Simulation summary

[ωB97M-V/SMD//B3LYP-D4] aqueous cleavage of the Si-N bond of Si(SiH3)(NH2)2-NHSiH3 (a cluster model of silicon-rich nitride) by HF with H3O⁺, 3 further explicit waters, etchant at 1 mol/L, its parts already together, associative path (remark: this method missed its lab check): electronic energy of the pre-reaction complex with respect to the separated reactants = -98.8 kJ/mol, electronic energy of the first transition state (Si-F bond formation) relative to the separated reactants = -103.9 kJ/mol, electronic energy of formation of the first intermediate (adduct) from the isolated reactants = -185.1 kJ/mol, relative electronic energy of TS2 (Si–O bond forming, separated reactants = 0) = -151.4 kJ/mol, Eel(INT2, adduct) − Eel(separated reactants) = -166.5 kJ/mol, electronic energy of TS3 (H transfer) relative to the separated reactants = -155.3 kJ/mol
[ωB97M-V/SMD//B3LYP-D4] Si(OH)3-OGe(OH)3 + F⁻(aq) (Si–O cleavage, SiGe oxide cluster model), 3 further explicit waters, etchant at 1 mol/L, associative path (remark: this method missed its lab check): electronic energy of the pre-reaction complex with respect to the separated reactants = -88.7 kJ/mol, electronic energy of the first transition state (Si-F bond formation) relative to the separated reactants = -54.9 kJ/mol, electronic energy ΔE of the addition intermediate referenced to the free reactants = -83.9 kJ/mol, electronic energy of the second saddle point (Si-O breaking) relative to the separated-reactant asymptote = -37.0 kJ/mol, electronic energy of the product complex relative to the isolated reactants = -64.1 kJ/mol
[ωB97M-V/SMD//B3LYP-D4] two-HF pathway for Si–O cleavage in the Si(OH)F2-OSiH3 model of SiO2 in aqueous solution, 3 further explicit waters, etchant at 1 mol/L, its parts already together, associative path (remark: this method missed its lab check): electronic energy of the pre-reaction complex with respect to the separated reactants = -29.3 kJ/mol, electronic energy of the first transition state (Si-F bond formation) relative to the separated reactants = -26.9 kJ/mol, electronic energy of formation of the first intermediate (adduct) from the isolated reactants = -56.9 kJ/mol, Eel(TS2, 2 H transfers) − Eel(separated reactants) = -27.1 kJ/mol, Eel(INT2, adduct) − Eel(separated reactants) = -31.5 kJ/mol, electronic energy of TS3 (4 H transfers) relative to the separated reactants = -25.8 kJ/mol
[ωB97M-V/SMD//B3LYP-D4] aqueous cleavage of the Si-O bond of Si(OH)2-O in the ring Si(OH)2O(Si(OH)2O)3 (a cluster model of SiO2) by water, 3 further explicit waters, in pure water, associative path (remark: this method missed its lab check): electronic energy of the pre-reaction complex with respect to the separated reactants = -64.0 kJ/mol, electronic energy of the first transition state (Si-O bond formation) relative to the separated reactants = -19.4 kJ/mol, electronic energy of formation of the first intermediate (adduct) from the isolated reactants = -25.4 kJ/mol, ΔE(TS2, H transfer) relative to separated reactants = 6.4 kJ/mol, Eel(INT2, adduct) − Eel(separated reactants) = 1.6 kJ/mol, electronic energy of TS3 (H transfer) relative to the separated reactants = 17.3 kJ/mol
[ωB97M-V/SMD//B3LYP-D4] the aqueous oxidation of the Ge-Si bond of GeH-Si at a corner of a ten-atom cage cut from silicon and capped with H, as on a (111) face, with Si elsewhere (a cluster model of SiGe) by HO2⁻, 3 further explicit waters, etchant at 1 mol/L, multistep oxidation (remark: this method missed its lab check): electronic energy of the pre-reaction complex with respect to the separated reactants = -35.3 kJ/mol, electronic energy of the first transition state (Si-O bond formation) relative to the separated reactants = -10.7 kJ/mol, electronic energy of the intermediate relative to the separated reactants (with the bond whole) = -56.8 kJ/mol, electronic energy of the second transition state relative to the separated reactants (Ge-O forms, Ge-Si breaks and O-O breaks) = -13.1 kJ/mol, electronic energy of the product complex relative to the isolated reactants = -443.2 kJ/mol
[ωB97M-V/SMD//B3LYP-D4] Si–O bond cleavage in Si(OH)3-OSi(OH)F2 (a cluster model of SiO2) by F⁻ in aqueous solution, 3 further explicit waters, etchant at 1 mol/L, associative path (remark: this method missed its lab check): electronic energy of the pre-reaction complex with respect to the separated reactants = -89.6 kJ/mol, electronic energy of the first transition state (Si-F bond formation) relative to the separated reactants = -57.8 kJ/mol, electronic energy ΔE of the addition intermediate referenced to the free reactants = -91.3 kJ/mol, electronic energy of the second saddle point (Si-O breaking) relative to the separated-reactant asymptote = -55.7 kJ/mol, electronic energy of the product complex relative to the isolated reactants = -77.2 kJ/mol
[ωB97M-V/SMD//B3LYP-D4] HF-induced Si–O scission in the Si(SiH3)3-OH cluster model of silicon under aqueous conditions, 3 further explicit waters, etchant at 1 mol/L, associative path (remark: this method missed its lab check): electronic energy of the pre-reaction complex with respect to the separated reactants = -32.0 kJ/mol, electronic energy of TS1 (Si–F bond formation and 2 H transfers) relative to the separated reactants = 8.9 kJ/mol, electronic energy ΔE of the addition intermediate referenced to the free reactants = 4.0 kJ/mol, electronic energy of TS2 (Si–O bond cleavage and 2 H transfers) relative to separated reactants = 4.6 kJ/mol, electronic energy of the product complex relative to the isolated reactants = -50.9 kJ/mol
[ωB97M-V/SMD//B3LYP-D4] the aqueous cleavage of the Si-O bond of Si(OSiH3)2(OCH3)-OSiH3 (a cluster model of SiO2) by HF, 3 further explicit waters, etchant at 1 mol/L, associative path (remark: this method missed its lab check): electronic energy of the pre-reaction complex with respect to the separated reactants = -30.9 kJ/mol, ΔEel(separated reactants → TS1, Si–F formation + H transfer) = 0.5 kJ/mol, electronic energy of formation of the first intermediate (adduct) from the isolated reactants = -21.1 kJ/mol, ΔE(TS2, H transfer) relative to separated reactants = -18.2 kJ/mol, Eel(INT2, adduct) − Eel(separated reactants) = -25.8 kJ/mol, E_elec(TS3, Si–O cleavage) − ΣE_elec(isolated reactants) = -23.7 kJ/mol